Compound, Symmetry, Case, Method, Remark, Result
SrB2PtO6, R-3, "-3.6% biaxial strain in the (0001) plane, other dimensions held", r²SCAN, -, "hole mass (harmonic mean over directions) 2.065 m_e; mean in-plane stress, positive in tension -14.88 GPa"
LaMg2SbO6, "R3, rhombohedral", -, HSE06, doubtful, hole mass (harmonic mean over directions) 2.292 m_e
AlGa2B2As5, "P1, triclinic", -, MS1, -, hole mass (harmonic mean over directions) 0.224 m_e
Ge2SeTe, -, two-dimensional crystal, MS0, doubtful: the cell isn't fully relaxed, hole mass (harmonic mean over directions) 0.150 m_e
C8H12S4, "P-1, triclinic", at a pressure of 0.5 GPa, r2SCAN+D3(BJ), -, hole mass (harmonic mean over directions) 1.950 m_e
TiS2Br2, "C2/m, monoclinic", -, rev-vdW-DF2, -, hole mass (harmonic mean over directions) 2.481 m_e
HfSn2S5Se, Cm, at 1 GPa, TASK, doubtful, hole mass (harmonic mean over directions) 0.764 m_e
SrGe2I6, "C2/m, monoclinic", -, r²SCAN, doubtful, hole mass (harmonic mean over directions) 1.208 m_e
C10H4Cl2N2S, "P-1, triclinic", at a pressure of 3 GPa, rVV10, doubtful, hole mass (harmonic mean over directions) 1.100 m_e
InAlGa6As7Sb, "Cm, monoclinic", uniaxial strain ∥ [001]: -0.5%, LAK, -, hole mass (harmonic mean over directions) 0.190 m_e
Kr, P63/mmc, "+2% uniaxial strain along [1-100], other dimensions held", r2SCAN+D3(BJ), -, "hole mass (harmonic mean over directions) 2.329 m_e; energy relative to the unstrained cell 0.319 meV/atom; uniaxial stress, positive in tension 0.105 GPa"
GeIF3, Cmc21, at 3 GPa, r2SCAN+rVV10, -, hole mass (harmonic mean over directions) 1.265 m_e
Pb4CaS5, "I4/m, tetragonal", -, r²SCAN, -, hole mass (harmonic mean over directions) 0.363 m_e; median energy of the optical transitions 3.744 eV
MnCuNaSe2, "Cm, monoclinic", biaxially strained by -0.8% in the (001) plane, r²SCAN, doubtful, hole mass (harmonic mean over directions) 0.441 m_e
Tl2SnCl6, Fm-3m, -, WC, doubtful, hole mass (harmonic mean over directions) 1.447 m_e
orthorhombic antiperovskite Sr3SiO, -, biaxially strained by +2.4% in the (001) plane, r²SCAN, -, "hole mass (harmonic mean over directions) 0.278 m_e; energy relative to the unstrained cell 8.137 meV/atom; mean in-plane stress, positive in tension 2.088 GPa"
MgCa2S3, "P-3m1, trigonal", -, PBEsol, -, hole mass (harmonic mean over directions) 0.502 m_e; shear modulus (Hill average) 42.61 GPa; Young's modulus (Hill average) 105.3 GPa; elastic constant C11 119.4 GPa; elastic constant C12 38.51 GPa
Na3Cl2Br, "P-3m1, trigonal", -, TPSS, -, hole mass (harmonic mean over directions) 1.188 m_e
HfSeH2, "R3m, rhombohedral", -, PBEsol, doubtful: the gap is so narrow that the bands may be inverted, hole mass (harmonic mean over directions) 0.052 m_e
CO2, Pbcn, -, r2SCAN+rVV10, doubtful, hole mass (harmonic mean over directions) 3.017 m_e
C6H10Cl4N4Pt, "P-1, triclinic", -, MS0, doubtful, hole mass (harmonic mean over directions) 5.887 m_e
Sr4Ba2N3H3, "C2/m, monoclinic", biaxially strained by +1% in the (010) plane, r2SCAN+rVV10, doubtful, hole mass (harmonic mean over directions) 1.935 m_e
NiRbCsF5, "Imm2, orthorhombic", -, r²SCAN, doubtful, hole mass (harmonic mean over directions) 6.399 m_e
Al2BaO4, "P6_322, hexagonal", uniaxial strain ∥ [0001]: +2.4%, MS2, doubtful, hole mass (harmonic mean over directions) 2.006 m_e
Nb2La2PbO9, "I4/mmm, tetragonal", at the lattice parameters of BaLa2Nb2O9, rMS-RPBEl, -, hole mass (harmonic mean over directions) 1.019 m_e
B2S2O9, C2, at 3 GPa, PBEsol+D3(BJ), -, hole mass (harmonic mean over directions) 2.441 m_e
Al5PSb4, R3m, "+1.5% biaxial strain in the (0001) plane, other dimensions held", r2SCAN+rVV10, -, hole mass (harmonic mean over directions) 0.219 m_e
C22H24S2, "P-1, triclinic", at a pressure of 0.5 GPa, r2SCAN+D4, doubtful, hole mass (harmonic mean over directions) 2.860 m_e
ScGaIn4P6, "Pmm2, orthorhombic", -, rSCAN, -, hole mass (harmonic mean over directions) 0.331 m_e
Hg2Cd2MgS5, "R3m, rhombohedral", at a pressure of 8 GPa, PBEsol, -, hole mass (harmonic mean over directions) 0.229 m_e
MnLaSbO6, "P312, trigonal", at a pressure of 9 GPa, LMBJ, doubtful, hole mass (harmonic mean over directions) 3.362 m_e
AlInIr2Ti2Mg2, "P-4m2, tetragonal", biaxially strained by +0.5% in the (001) plane, PBEsol, -, "hole mass (harmonic mean over directions) 0.678 m_e; median energy of the optical transitions 2.363 eV; energy relative to the unstrained cell 0.304 meV/atom; mean in-plane stress, positive in tension 0.639 GPa"